First-principles data

GdCu2Al3 intermetallic in P6/mmm / r²SCAN / ΔHf: -0.47 eV/atom
cesium rubidium manganese oxide CsRb2MnO4 in I-42m / AM05 / maximum spin magnetic moment on a single atom: 1.539 μ_B
potassium barium arsenide KBaAs in P-62m / N12 / calculated electronic band gap: 0.32 eV
TiMnCoSn intermetallic in F-43m / HSE06 / calculated smallest direct gap: 1.360 eV / Hill shear modulus: 133.2 GPa / polycrystalline Young's modulus (Hill): 327.3 GPa / elastic constant C11: 368.4 GPa / elastic constant C12: 117.3 GPa / elastic constant C44: 138.5 GPa
SrY2F8 in P4/mmm / MS2 / calculated electronic band gap: 7.24 eV
CrRu3 intermetallic in Pm-3m, on the lattice of CrCo3 / WC / density of states within about 0.2 eV of the Fermi energy: 0.820 states/eV per atom / mean magnitude of the group velocity on the Fermi surface: 5.789 10⁵ m/s / maximum spin magnetic moment on a single atom: 0.000 μ_B
chromium nitride CrN in I4/mmm / PBEsol / density of states within about 0.4 eV of the Fermi energy: 0.798 states/eV per atom / maximum spin magnetic moment on a single atom: 2.069 μ_B [experimental value: CrN (phase not stated): ordered moment 2.4 μB (for Cr, 77 K)]
Cs2HfBr5I in I4mm / HSE06 / calculated smallest direct gap: 3.921 eV / harmonic mean of the directional hole effective masses: 1.036 m_e